First-principles data

Q: What does optB88-vdW//r²SCAN+rVV10 give for the reaction [C4H9S]* + MoCl5 → Cl* + [C4H9S]MoCl4 at a full inhibitor layer of butanethiol (bound by BuSH + F* → C4H9S* + HF; 4.2 per nm²), less one molecule per cell, on amorphous HfO2 with 6.7 F per nm² (1.19 nm² cell) (remark: not checked against measurements; one patch of a glass that a learned potential made; the slab has a lower form)?
A: The ΔEr for forming the adsorbed products from the non-interacting reactants is -1.34 eV and the ΔE_rxn (separated reactants → separated products) is 0.02 eV.